First-principles data

YRhZn (P-62m), (10-10) surface, 6.1 Å film
functional: r2SCAN+rVV10
surface formation energy: 1.69 J m-2

InTi<sub>5</sub> (P-62m), (10-10) facet, 17.5 Å thick
functional: MACE-MPA-0 (machine-learned potential)
surface formation energy: 1.89 J m-2

Hf6GaP2 (P-62m), (10-10) surface, 12.3 Å film
functional: HISS
remark: doubtful: it includes the strain energy of another functional's geometry
surface formation energy: 1.96 J m-2

Ni<sub>8</sub>ScP<sub>2</sub> (C2/m), (001) facet, 6.7 Å thick
functional: HSE
remark: doubtful: it includes the strain energy of another functional's geometry
surface formation energy: 1.76 J m-2

Ta<sub>2</sub>TiGe<sub>2</sub> (P4/mbm), (100) facet, 13.4 Å thick
functional: HSEsol
remark: doubtful: it includes the strain energy of another functional's geometry
surface formation energy: 2.84 J m-2

Na4UO5 (I4/m), (001) surface, 9.2 Å film
functional: HISS+SOC
remark: doubtful: it includes the strain energy of another functional's geometry
surface formation energy: 0.57 J m-2

PtPdZn4 (C2/m), (110) surface, 13.4 Å film
functional: r2SCAN+SOC
remark: doubtful: it includes the strain energy of another functional's geometry
surface formation energy: 1.35 J m-2

Ta5Mo4 (I4/mmm), (100) surface, 9.6 Å film
functional: GGA-PBEsol
surface formation energy: 3.73 J m-2

Ni<sub>3</sub>Ru<sub>5</sub> (P-6m2), (11-20) facet, 4.0 Å thick
functional: r²SCAN
surface formation energy: 2.98 J m-2

Co<sub>4</sub>TiGe<sub>6</sub> (I-42m), (001) facet, 12.7 Å thick
functional: HSE
remark: doubtful: it includes the strain energy of another functional's geometry
surface formation energy: 1.61 J m-2

Pt3Te8 (R-3), (0001) surface, 7.2 Å film
functional: rVV10
remark: doubtful: it includes the strain energy of another functional's geometry
surface formation energy: 0.49 J m-2

Ta2MoGa (P4/mmm), (110) surface, 7.0 Å film
functional: r2SCAN+SOC
surface formation energy: 2.22 J m-2

HfTi2V2N5 (I4/mmm), (110) surface, 8.5 Å film
functional: r2SCAN+SOC
remark: doubtful: it includes the strain energy of another functional's geometry
surface formation energy: 1.30 J m-2

RbGeO<sub>6</sub>I (P312), (11-20) facet, 5.1 Å thick
functional: LDA
remark: doubtful: it includes the strain energy of another functional's geometry
surface formation energy: 0.94 J m-2

Zn<sub>3</sub>BeSe<sub>4</sub> (R3m), (11-20) facet, 9.7 Å thick
functional: HISS
remark: doubtful: it includes the strain energy of another functional's geometry
surface formation energy: 0.38 J m-2

PdCo<sub>3</sub>Ti<sub>4</sub> (R-3m), (11-20) facet, 8.5 Å thick
functional: GGA-PBEsol
surface formation energy: 1.83 J m-2

ordered PtGe<sub>0.5</sub>Sn<sub>0.5</sub> (Pmmn), (100) facet, 6.0 Å thick
functional: MS-B86bl
remark: doubtful: it includes the strain energy of another functional's geometry
surface formation energy: 1.07 J m-2

SrAg2GeS4 (I222), (001) surface, 7.6 Å film
functional: r2SCAN+SOC
remark: doubtful: it includes the strain energy of another functional's geometry
surface formation energy: 0.37 J m-2

TiTe (Pnma), (110) surface, 9.7 Å film
functional: r²SCAN
surface formation energy: 1.06 J m-2

NbTiZr<sub>2</sub>N<sub>4</sub> (P4mm), (110) facet, 6.7 Å thick
functional: r2SCAN+SOC
remark: doubtful: it includes the strain energy of another functional's geometry
surface formation energy: 1.44 J m-2

sodium nickel oxide (P2<sub>1</sub>/c), (110) facet, 11.7 Å thick
functional: HSE
surface formation energy: 1.34 J m-2

L12 Ru<sub>3</sub>Nb (Pm-3m), (311) facet, 7.0 Å thick
functional: LDA
remark: doubtful: it includes the strain energy of another functional's geometry
surface formation energy: 3.38 J m-2

RbZnI3 (C2/m), (001) surface, 17.5 Å film
functional: r2SCAN+D3(BJ)+SOC
remark: doubtful: it includes the strain energy of another functional's geometry
surface formation energy: 0.11 J m-2

Y2ScIn2 (P4/mbm), (100) surface, 7.8 Å film
functional: HSE
remark: doubtful: it includes the strain energy of another functional's geometry
surface formation energy: 1.42 J m-2